Calculated properties

ZrSc2As2Se [Immm], spin-orbit: if heavy / r²SCAN / resistivity at 300 K of a square wire 8 nm wide in r2SCAN, with any correction for spin-orbit coupling 37.2 μΩ cm
ScTiB4 [Pmmm], spin-orbit: if heavy / r²SCAN / resistivity at 300 K of a square wire 8 nm wide in r2SCAN, with any correction for spin-orbit coupling 21.2 μΩ cm
In2Pd5Li2 [P4/mmm], spin-orbit: if heavy / r²SCAN / resistivity at 300 K of a square wire 8 nm wide in r2SCAN, with any correction for spin-orbit coupling 23.0 μΩ cm
Cu15ScY2 [P6/mmm], spin-orbit: if heavy / r²SCAN / resistivity at 300 K of a square wire 8 nm wide in r2SCAN, with any correction for spin-orbit coupling 11.9 μΩ cm
Ti3LiN4 [Cmmm], spin-orbit: if heavy / r²SCAN / resistivity at 300 K of a square wire 8 nm wide in r2SCAN, with any correction for spin-orbit coupling 33.1 μΩ cm
AlCu2Li [Fm-3m], spin-orbit: if heavy / r²SCAN / resistivity at 300 K of a square wire 8 nm wide in r2SCAN, with any correction for spin-orbit coupling 12.5 μΩ cm
La4Zn2O [I4/mmm] / r²SCAN / resistivity at 300 K of a square wire 8 nm wide in r2SCAN, with any correction for spin-orbit coupling 82.5 μΩ cm / Drude lifetime of the electrons at 300 K in r2SCAN, with any correction for spin-orbit coupling 15.9 fs / phonon-limited resistivity at 77 K by Ziman's formula in r2SCAN, with any correction for spin-orbit coupling 10.46 μΩ cm / plasma energy in r2SCAN, with any correction for spin-orbit coupling 2.42 eV / rise of the phonon-limited resistivity with temperature at 300 K in r2SCAN, with any correction for spin-orbit coupling 0.349 % per K / ratio of the highest to the lowest resistivity by direction in r2SCAN, with any correction for spin-orbit coupling 1.12
ScBeSi [P63/mmc], spin-orbit: if heavy / r²SCAN / resistivity at 300 K of a square wire 8 nm wide in r2SCAN, with any correction for spin-orbit coupling 25.5 μΩ cm
Be4CuLi [F-43m], spin-orbit: if heavy / r²SCAN / resistivity at 300 K of a square wire 8 nm wide in r2SCAN, with any correction for spin-orbit coupling 40.9 μΩ cm
AlZn2Rh3 [P4/mmm], spin-orbit: if heavy / r²SCAN / resistivity at 300 K of a square wire 8 nm wide in r2SCAN, with any correction for spin-orbit coupling 14.5 μΩ cm
Sc8C3S5 [R-3m], spin-orbit: if heavy / r²SCAN / resistivity at 300 K of a square wire 8 nm wide in r2SCAN, with any correction for spin-orbit coupling 54.0 μΩ cm
GaCu3 [Pm-3m], spin-orbit: if heavy / r²SCAN / resistivity at 300 K of a square wire 8 nm wide in r2SCAN, with any correction for spin-orbit coupling 13.0 μΩ cm
AlZr3N [Cmcm] / r²SCAN / resistivity at 300 K of a square wire 8 nm wide in r2SCAN, with any correction for spin-orbit coupling 21.6 μΩ cm / Drude lifetime of the electrons at 300 K 11.1 fs / phonon-limited resistivity at 77 K by Ziman's formula in r2SCAN, with any correction for spin-orbit coupling 3.80 μΩ cm / plasma energy in r2SCAN 3.73 eV / rise of the phonon-limited resistivity with temperature at 300 K in r2SCAN, with any correction for spin-orbit coupling 0.389 % per K / ratio of the highest to the lowest resistivity by direction in r2SCAN, with any correction for spin-orbit coupling 7.54
CoCuAl3 [P3m1], spin-orbit: if heavy / r²SCAN / resistivity at 300 K of a square wire 8 nm wide in r2SCAN, with any correction for spin-orbit coupling 23.6 μΩ cm
Y3C2 [P-3m1] / r²SCAN / resistivity at 300 K of a square wire 8 nm wide in r2SCAN, with any correction for spin-orbit coupling 53.9 μΩ cm / Drude lifetime of the electrons at 300 K in r2SCAN, with any correction for spin-orbit coupling 28.1 fs / phonon-limited resistivity at 77 K by Ziman's formula 4.71 μΩ cm / plasma energy in r2SCAN, with any correction for spin-orbit coupling 2.03 eV / rise of the phonon-limited resistivity with temperature at 300 K in r2SCAN, with any correction for spin-orbit coupling 0.408 % per K / ratio of the highest to the lowest resistivity by direction in r2SCAN, with any correction for spin-orbit coupling 10.02
AgPd3Ca4 [Im-3m], spin-orbit: if heavy / r²SCAN / resistivity at 300 K of a square wire 8 nm wide in r2SCAN, with any correction for spin-orbit coupling 24.9 μΩ cm
Ca2Na2N [P-3m1] / r²SCAN / resistivity at 300 K of a square wire 8 nm wide in r2SCAN, with any correction for spin-orbit coupling 14.8 μΩ cm / Drude lifetime of the electrons at 300 K in r2SCAN, with any correction for spin-orbit coupling 49.1 fs / phonon-limited resistivity at 77 K by Ziman's formula in r2SCAN, with any correction for spin-orbit coupling 0.95 μΩ cm / plasma energy in r2SCAN, with any correction for spin-orbit coupling 4.06 eV / rise of the phonon-limited resistivity with temperature at 300 K in r2SCAN, with any correction for spin-orbit coupling 0.370 % per K / ratio of the highest to the lowest resistivity by direction 143.05
orthorhombic nickel monosilicide [Pnma], spin-orbit: if heavy / r²SCAN / resistivity at 300 K of a square wire 8 nm wide in r2SCAN, with any correction for spin-orbit coupling 17.0 μΩ cm
BeSc2BSe [P-6m2], spin-orbit: if heavy / r²SCAN / resistivity at 300 K of a square wire 8 nm wide in r2SCAN, with any correction for spin-orbit coupling 46.3 μΩ cm
orthorhombic nickel germanide [Pnma], spin-orbit: if heavy / r²SCAN / resistivity at 300 K of a square wire 8 nm wide in r2SCAN, with any correction for spin-orbit coupling 20.1 μΩ cm
LaCaNa3N [P3m1], spin-orbit: if heavy / r²SCAN / resistivity at 300 K of a square wire 8 nm wide in r2SCAN, with any correction for spin-orbit coupling 66.8 μΩ cm
ScNa4As [I4/mmm], spin-orbit: if heavy / r²SCAN / resistivity at 300 K of a square wire 8 nm wide in r2SCAN, with any correction for spin-orbit coupling 22.0 μΩ cm
Zn2Cu3Ni [P4/mmm], spin-orbit: if heavy / r²SCAN / resistivity at 300 K of a square wire 8 nm wide in r2SCAN, with any correction for spin-orbit coupling 14.4 μΩ cm
GaNbSi [Fdd2], spin-orbit: if heavy / r²SCAN / resistivity at 300 K of a square wire 8 nm wide in r2SCAN, with any correction for spin-orbit coupling 35.8 μΩ cm
ScZrB2N [R3m], spin-orbit: if heavy / r²SCAN / resistivity at 300 K of a square wire 8 nm wide in r2SCAN, with any correction for spin-orbit coupling 40.4 μΩ cm
Ni2TcNb5B6 [Cm], spin-orbit: if heavy / r²SCAN / resistivity at 300 K of a square wire 8 nm wide in r2SCAN, with any correction for spin-orbit coupling 46.4 μΩ cm
Ti4ON4 [I4/m], spin-orbit: if heavy / r²SCAN / resistivity at 300 K of a square wire 8 nm wide in r2SCAN, with any correction for spin-orbit coupling 20.6 μΩ cm
Al5CuTi2 [P4/mmm], spin-orbit: if heavy / r²SCAN / resistivity at 300 K of a square wire 8 nm wide in r2SCAN, with any correction for spin-orbit coupling 26.3 μΩ cm
Zr3RuC [P4/mmm], spin-orbit: if heavy / r²SCAN / resistivity at 300 K of a square wire 8 nm wide in r2SCAN, with any correction for spin-orbit coupling 62.9 μΩ cm
YAg6Zn6 [Immm] / r²SCAN / resistivity at 300 K of a square wire 8 nm wide in r2SCAN, with any correction for spin-orbit coupling 29.1 μΩ cm / Drude lifetime of the electrons at 300 K 10.2 fs / phonon-limited resistivity at 77 K by Ziman's formula in r2SCAN, with any correction for spin-orbit coupling 3.73 μΩ cm / plasma energy in r2SCAN 5.05 eV / rise of the phonon-limited resistivity with temperature at 300 K in r2SCAN, with any correction for spin-orbit coupling 0.347 % per K / ratio of the highest to the lowest resistivity by direction in r2SCAN, with any correction for spin-orbit coupling 1.22
V2C [P-3m1] / r²SCAN / resistivity at 300 K of a square wire 8 nm wide in r2SCAN, with any correction for spin-orbit coupling 47.6 μΩ cm / Drude lifetime of the electrons at 300 K in r2SCAN, with any correction for spin-orbit coupling 26.9 fs / phonon-limited resistivity at 77 K by Ziman's formula in r2SCAN, with any correction for spin-orbit coupling 1.88 μΩ cm / plasma energy in r2SCAN, with any correction for spin-orbit coupling 2.75 eV / rise of the phonon-limited resistivity with temperature at 300 K 0.439 % per K / ratio of the highest to the lowest resistivity by direction in r2SCAN, with any correction for spin-orbit coupling 1.21
Ti2CH2 [P3m1] / r²SCAN / resistivity at 300 K of a square wire 8 nm wide in r2SCAN, with any correction for spin-orbit coupling 39.9 μΩ cm / Drude lifetime of the electrons at 300 K in r2SCAN, with any correction for spin-orbit coupling 25.0 fs / phonon-limited resistivity at 77 K by Ziman's formula 0.78 μΩ cm / plasma energy in r2SCAN, with any correction for spin-orbit coupling 3.43 eV / rise of the phonon-limited resistivity with temperature at 300 K in r2SCAN, with any correction for spin-orbit coupling 0.528 % per K / ratio of the highest to the lowest resistivity by direction in r2SCAN, with any correction for spin-orbit coupling 1.00